Simulation summary

Within rev-vdW-DF2//r²SCAN+rVV10, the etch step (*NH)(*O)Si(OH)2 + H2O(g) → (*NH)Si(OH)3 + *OH (H2O breaking the Si-O back bond, with a neighbouring group of the surface as the proton's relay; once the site has reacted with 1 H2O) on amorphous Si2N2O surface bearing 1.7 NH2 groups, 3.4 OH groups and 3.4 NH groups per square nanometer (Si site with initial Si-O bond lengths of 1.62, 1.63 and 1.66 Å and Si-N of 1.71 Å, cleavage of the 1.66 Å bond, 1.18 nm² surface cell) (remark: not checked against measurements; its edge-sharing tetrahedra may be unusually reactive; one patch of a glass that a learned potential made; one site of one small amorphous model; the surface is metastable, as it has a lower form) is found to have a reaction energy from separated reactants to product of 0.35 eV.
Within RPBE//rev-vdW-DF2, the reaction Ni(EtCp)2* + H* → Ni(EtCp)* + EtCpH* on Al-terminated Ni2Al3(10-11) (EtCpH: 1-ethylcyclopentadiene) (remark: this method puts whole depositions too far uphill) is found to have a reaction energy for separately adsorbed reactants and products of -2.53 eV.
Within HSE06-D3(BJ)//r²SCAN+rVV10, the etch step (*N)SiF3 + Cl2(g) → *NCl + SiClF3(g) (Cl2 breaking the last Si-N back bond; once the site has reacted with 2 HF; the site also has a dative bond) on NH2/NH-terminated β-Si3N4(0001) (6.0 NH2/nm², 6.0 NH/nm²) (1.50 nm² surface cell) (remark: not checked against measurements; other bonds change too; the by-product is still bonded; the reference surface relaxed to a lower form) is found to have a reaction energy before product desorption (relative to isolated reactants) of -0.56 eV and an E_des of the gaseous product of 0.66 eV.
the reaction Al(C2H5)3Cl* → Al(C2H5)3* + Cl* on Al-terminated D023-ZrAl3(110) was studied in rev-vdW-DF2 (remark: this method puts whole depositions too far uphill), where its reaction energy for separately adsorbed reactants and products equals -0.49 eV.
the reaction Ti(N(CH3)2)3Cp(NH)* → Ti(N(CH3)2)3(Cp)* + NH* on N/Ti-terminated TiN(100) was studied in r²SCAN+rVV10//rev-vdW-DF2 (remark: this method puts whole depositions too far uphill), where its reaction energy for separately adsorbed reactants and products equals 0.70 eV.
the reaction Al(CH3)3* → Al(CH3)2* + CH3* on Al/Ni-terminated NiAl(110) precovered with 7.5 CH3 per nm² (surface cell area 0.94 nm²) was studied in RPBE//rev-vdW-DF2 (remark: this method puts whole depositions too far uphill; the layer rearranges into a higher form than its reference, and a lower one may exist; an adsorbed state may be short-lived; the layer rearranges into a lower form than its reference; the layer has a lower arrangement that the search missed), where its reaction energy for separately adsorbed reactants and products equals 1.22 eV.
Within optB88-vdW//rev-vdW-DF2, the reaction Ru(dmpd)2* → Ru(dmpd)* + dmpd* on Ru(0001) (dmpd: 2,4-dimethylpentadienyl) (remark: this method puts whole depositions too far uphill) is found to have a reaction energy for separately adsorbed reactants and products of -2.71 eV.
the loss of one H atom from adsorbed CHNH2 to the Co/Si-terminated CoSi2(110) surface, leaving CNH2* and H* was studied in r²SCAN+rVV10//rev-vdW-DF2 (remark: not checked against measurements), where its reaction energy for separately adsorbed reactants and products equals 0.45 eV.
Within rev-vdW-DF2, CH2CH(O)CCH* + O* → CHCCH(CH)O* + OH* on Ir(100) (remark: not checked against measurements) is found to have a reaction energy for separately adsorbed reactants and products of -0.24 eV.
the reaction CH3OH* → CH2OH* + H* on Hf/N-terminated HfN(100) was studied in RPBE//rev-vdW-DF2 (remark: not checked against measurements), where its reaction energy for separately adsorbed reactants and products equals -0.23 eV.
Within r²SCAN+rVV10//rev-vdW-DF2, the surface reaction SiCl2F2* → SiCl2F* + F* over ZrSi2(021), Si-terminated, axes c < a < b (remark: not checked against measurements) is found to have a reaction energy for separately adsorbed reactants and products of -1.01 eV.
Within r²SCAN+rVV10, the reaction Ti(NMe2)3* → Ti(NMe2)2* + NMe2* (further dissociation; following Ti(NMe2)4 → Ti(NMe2)3* + NMe2*; the grafted Ti is bonded to four W of the surface) on uncovered W(110) surface (1.13 nm² surface cell) (remark: not checked against measurements) is found to have a net energy change on reaction, ΔE of -0.11 eV.